compound	case	theory	C-H distance in the transition state (breaking bond) [Å]	magnitude of the transition state's imaginary frequency (rigid slab) [cm-1]	net Bader charge on the adsorbate in the transition state [e]	zero-point correction to the forward barrier [eV]
*(CH3)2NNH2 → *CH3N(CH2)NH2 + *H on CH2CHCHCH2*-precovered Ru(0001), 2.0 CH2CHCHCH2* nm⁻²	slab cell with a surface area of 1.02 nm²	rev-vdW-DF2	1.44	959	-0.05	-0.16